DFT results

trigonal Ta2Sn3S2Se8 (P3m1, No. 156), P substitutional on S (next to 3 Ta), 1 in 6
functional: HSE06+D3(BJ)
electronic DOS in a window of about ±0.4 eV centered on the Fermi energy: 0.227 states/eV per atom